Simulation summary

[r2SCAN+rVV10] Ho2Be2GeO7 in P-421m: formation energy per atom = -3.2 eV atom⁻¹
[r2SCAN] cubic La3Cu3Bi4 in I-43d, #220: formation energy per atom = -0.8 eV atom⁻¹
[r2SCAN] monoclinic SrCaYRuO6 in P2_1, #4: formation energy per atom = -2.7 eV atom⁻¹
[r2SCAN] orthorhombic potassium zirconate in Pnma, #62: formation energy per atom = -2.7 eV atom⁻¹
[r2SCAN] MnPd6Zn5 in Cmmm: formation energy per atom = -0.6 eV atom⁻¹
[HSE06] tetragonal Cu2InBSe4 in I-4, #82: formation energy per atom = -0.4 eV atom⁻¹
[r2SCAN] cubic zirconia in P-43m, #215: formation energy per atom = -3.7 eV atom⁻¹; vs measured: ZrO2 (α, P21/c): formation enthalpy = -1097.5 kJ/mol (298 K)
[r2SCAN+U] rhodochrosite (MnCO3) in R-3c: formation energy per atom = -1.9 eV atom⁻¹; vs measured: formation enthalpy = -894.1 kJ/mol (298 K)
[PBE0] CaO in Pm-3m: formation energy per atom = -2.5 eV atom⁻¹; vs measured: CaO (cubic, Fm-3m): formation enthalpy = -635.1 kJ/mol, or -3.291 eV/atom (298 K)
[r2SCAN] ErCoGe2 in Cmcm: formation energy per atom = -0.6 eV atom⁻¹
[HSE06+D3] orthorhombic Ag2SnSe2S in Cmc2_1, #36: formation energy per atom = -0.3 eV atom⁻¹
[r2SCAN] USn3 in Pm-3m: formation energy per atom = -0.3 eV atom⁻¹; vs measured: formation enthalpy = -96.6 kJ/mol (298 K)